a-InGaZnO4 (cooling rate 270 K/ps), metal atom (of those within 4 Å) whose 1s level changes most at interstitial H (charge +1) | LAK on r2SCAN geometries (remark: such values missed their lab check; a learned potential made the glass; some sites include a lasting rearrangement of the glass) | mean absolute ⁶⁷Zn NQCC (C_Q) across 12 sites where that atom is Zn 35.0 MHz | unsigned ⁶⁷Zn QCC (C_Q), min. over 12 Zn sites 16.5 MHz | maximum magnitude of the ⁶⁷Zn quadrupolar coupling constant C_Q over 12 sites where that atom is Zn 52.8 MHz | 1σ variation over 12 Zn sites in the unsigned ⁶⁷Zn NMR quadrupolar coupling C_Q 12.2 MHz | size of the quadrupole coupling C_Q of ⁶⁷Zn (mean over the 4 sites where it's bonded to 3 O) 49.0 MHz | size of the quadrupole coupling C_Q of ⁶⁷Zn (mean over the 7 sites where it's bonded to 4 O) 29.6 MHz